Computed values

Calculations on PaIrZn in Pnma, orthorhombic with DFT (PBEsol) yield a density of 14.70 g/cm³ and a states at Fermi level of 0.89 per eV per atom.

Calculations on Ca2MnIrSi2 in P-4m2 with r2SCAN meta-GGA yield a largest atomic moment of 3.09 μB, a magnetisation of 0.28 T, a size of the spin polarisation at Fermi level of 13 % and a lead of parallel spins over the best other order of 31 meV per magnetic atom.

Calculations on BaCa2Sb2 in Pnma, orthorhombic with r2SCAN meta-GGA yield a net moment of 0.00 μB per atom.

Calculations on calcium peroxide in I4/mmm, tetragonal with r2SCAN meta-GGA yield a net moment of 0.00 μB per atom.

Calculations on Sr3YCoO6 in R-3c, rhombohedral with r2SCAN meta-GGA yield a volume of 13.7 Å³ per atom.

With r2SCAN+U, we obtain for Ba16Mn16O41 in C2/m a volume of 13.9 Å³ per atom.

With PBEsol, we obtain for configuration 935428 of the +2 charge state of the defect formed by inserting 1 carbon atom(s) and 2 silicon atom(s) into the Si lattice an energy from the start of -2.46 eV.

Calculations on Ac4Sb3 in I-43d, cubic with r2SCAN meta-GGA yield a density of 8.24 g/cm³, an energy above competing phases of 72 meV/atom, a cohesive energy of 4.33 eV/atom and a states at Fermi level of 1.12 per eV per atom.

With r2SCAN meta-GGA, we obtain for ZrAl2C2 in P6_3/mmc, hexagonal a volume of 13.4 Å³ per atom.

With r2SCAN+rVV10, we obtain for Na17CaDy7Cl40 in P1, triclinic a volume of 26.4 Å³ per atom.

With r2SCAN+rVV10, we obtain for InCrO4Cl in C2/m, monoclinic a net moment of 0.00 μB per atom.

Calculations on a He(i) center in titanium(IV) nitride in C2/c, monoclinic with r2SCAN meta-GGA yield a binding energy of one added He atom of -0.96 eV, a volume that one added He atom takes up of 3.2 Å³ and a change of the cell's net moment with one He atom added of 0.00 μB.

With r2SCAN meta-GGA, we obtain for the (001) AcPd2B surface in Cmcm, orthorhombic a surface energy of 0.98 J/m².

Calculations on YPI in C2/m, monoclinic with r2SCAN+rVV10 yield a net moment of 0.00 μB per atom.

With DFT (PBE), we obtain for AuBe2 in Fd-3m an energy of formation of -0.12 eV per atom.

With r2SCAN meta-GGA, we obtain for Li7AlTa2O10 in P-1, triclinic an energy of formation of -2.75 eV per atom.